Relaxed structures from a DFT study of N on O's site next to interstitial Li in Ga2O3 (C2/m); on the O site with 3 Ga at a mean 1.87 Å

They can include metastable forms, forms that only their symmetry keeps from distorting, and reference structures, such as a clean host or a free molecule. Many lattices were held, and may come from another functional. Learned potentials proposed many of the starting structures, and made any amorphous part.

A supercell with the defect (68 Ga, 1 Li, 1 N and 101 O atoms, charge +1, net moment 1 μB), relaxed in HSE06:
171
Lattice="-3.3507 -4.5598 -11.2842 -1.3888 -12.1593 5.641 -10.8679 6.0797 -5.6454" pbc="T T T"
Ga -13.509 1.53 -15.258
O -13.027 -4.577 -13.499
O -13.07 -1.517 -13.487
O -13.029 1.544 -13.49
Ga -10.159 -0.013 -12.96
Ga -10.156 -3.05 -12.949
O -9.172 -1.528 -12.659
O -9.186 -4.574 -12.616
Ga -13.402 -6.088 -12.346
Ga -13.341 -3.058 -12.337
Ga -13.339 0.024 -12.327
O -11.521 -6.083 -11.649
O -5.389 -4.571 -11.643
O -11.495 -3.042 -11.646
O -11.49 0.002 -11.649
O -13.588 -7.606 -10.936
O -7.445 -6.103 -10.879
O -13.563 -4.568 -10.925
O -7.437 -3.05 -10.92
O -13.552 -1.514 -10.928
Ga -11.71 -10.663 -10.26
Ga -11.721 -7.608 -10.256
Ga -5.518 -6.069 -10.244
Ga -11.714 -4.553 -10.231
Ga -5.552 -3.039 -10.232
Ga -11.672 -1.51 -10.232
Ga -11.681 1.533 -10.224
O -9.814 -7.602 -9.942
O -3.619 -6.074 -9.905
O -9.763 -1.51 -9.913
O -9.769 1.521 -9.918
O -9.812 -4.524 -9.849
Ga -8.881 -9.155 -9.681
Ga -8.867 -6.059 -9.672
Ga -8.768 -3.019 -9.622
Ga -8.773 0.008 -9.625
O -12.035 -12.176 -9.085
O -12.04 -9.139 -9.103
O -12.054 -6.089 -9.096
O -5.884 -4.572 -9.075
O -12.047 -3.02 -9.082
O -5.895 -1.517 -9.083
O -12.024 0.01 -9.079
O -12.023 3.051 -9.067
O -5.753 -7.602 -9.004
Li -7.317 -7.63 -8.244
O -8.32 -12.152 -7.859
O -8.385 -9.07 -7.885
O -8.354 -6.163 -7.884
O -8.281 -3.034 -7.859
O -8.312 0.003 -7.853
Ga -5.423 -10.651 -7.307
Ga -11.624 -9.159 -7.325
Ga -11.637 -6.089 -7.316
Ga -5.421 -4.547 -7.307
Ga -11.581 -3.012 -7.304
Ga -5.443 -1.511 -7.307
Ga -11.562 0.013 -7.306
Ga -11.57 3.044 -7.295
Ga -5.203 -7.598 -7.192
O -4.445 -12.167 -7.017
O -10.575 -10.64 -7.035
O -4.373 -9.178 -6.984
O -10.669 -7.626 -7.022
O -4.374 -6.02 -6.98
N -10.562 -4.571 -7.007
O -4.449 -3.027 -7.015
O -10.572 -1.5 -7.022
O -10.575 1.53 -7.014
O -10.58 4.56 -7.014
Ga -8.655 -13.679 -6.696
Ga -8.668 -10.639 -6.711
Ga -8.632 -4.56 -6.712
Ga -2.545 -3.028 -6.675
Ga -8.66 -1.518 -6.693
Ga -8.662 1.517 -6.688
Ga -8.856 -7.602 -6.538
O -6.75 -7.612 -6.102
O -6.778 -13.677 -6.009
O -6.786 -10.612 -6.033
O -12.919 -9.122 -5.995
O -12.945 -6.085 -5.997
O -6.781 -4.596 -6.03
O -6.77 -1.523 -6.002
O -6.772 1.52 -6.009
O -8.826 -12.148 -5.29
O -8.847 -9.11 -5.283
O -8.829 -6.116 -5.269
O -2.688 -4.55 -5.264
O -8.808 -3.032 -5.281
O -2.716 -1.521 -5.269
O -8.82 -0.002 -5.287
O -8.823 3.035 -5.286
Ga -6.946 -12.157 -4.597
Ga -6.916 -9.118 -4.624
Ga -13.083 -7.594 -4.595
Ga -6.915 -6.086 -4.615
Ga -6.94 -3.033 -4.589
Ga -6.936 -0.003 -4.599
Ga -6.938 3.028 -4.603
O -11.14 -4.554 -4.379
O -5.032 -15.199 -4.273
O -5.035 -12.151 -4.281
O -5.012 -9.109 -4.286
O -11.16 -7.597 -4.283
O -5.013 -6.09 -4.279
O -5.032 -3.055 -4.269
O -11.155 -1.516 -4.277
O -5.03 -0.011 -4.257
O -11.133 1.516 -4.27
Ga -4.053 -13.673 -3.979
Ga -4.039 -10.637 -3.983
Ga -10.189 -9.121 -3.964
Ga -4.008 -7.601 -3.97
Ga -10.187 -6.073 -3.974
Ga -4.032 -4.566 -3.971
Ga -10.162 -3.034 -4
Ga -4.049 -1.534 -3.966
Ga -10.15 -0.007 -3.984
Ga -10.151 3.041 -3.983
O -7.279 -10.626 -3.458
O -7.263 -7.602 -3.473
O -7.281 -4.571 -3.459
O -7.278 -1.52 -3.435
O -7.276 1.512 -3.434
O -3.589 -13.672 -2.205
O -3.589 -10.637 -2.207
O -9.706 -9.12 -2.207
O -3.577 -7.594 -2.197
O -9.721 -6.08 -2.215
O -3.587 -4.558 -2.189
O -9.719 -3.051 -2.224
O -3.588 -1.529 -2.188
O -3.581 1.515 -2.204
Ga -6.832 -10.627 -1.677
Ga -6.829 -7.593 -1.683
Ga -6.839 -4.561 -1.681
Ga -6.833 -1.524 -1.663
O -5.849 -12.149 -1.38
O -5.841 -9.11 -1.385
O -5.841 -6.073 -1.377
O -11.966 -4.563 -1.394
O -5.846 -3.046 -1.373
Ga -3.934 -9.117 -1.05
Ga -10.059 -7.605 -1.051
Ga -10.061 -4.563 -1.056
Ga -3.949 -12.155 -1.045
Ga -3.929 -6.08 -1.043
Ga -3.939 -3.044 -1.028
Ga -3.92 -0.001 -1.046
O -2.055 -9.099 -0.359
O -8.17 -7.603 -0.383
O -2.038 -6.063 -0.359
O -8.176 -4.566 -0.38
O -2.036 -3.039 -0.331
O -10.229 -6.085 0.348
O -4.103 -10.63 0.361
O -4.093 -7.583 0.364
O -4.096 -4.536 0.405
Ga -2.219 -10.633 1.039
Ga -2.201 -7.598 1.047
Ga -2.163 -4.574 1.036
O -6.42 -9.132 1.37
O -6.455 -6.124 1.353
Ga -5.435 -10.65 1.663
Ga -5.43 -7.619 1.653
O -2.534 -12.149 2.206
O -2.538 -9.119 2.203
O -2.533 -6.068 2.209
Ga -2.088 -12.161 3.98
Ga -2.086 -9.123 3.978
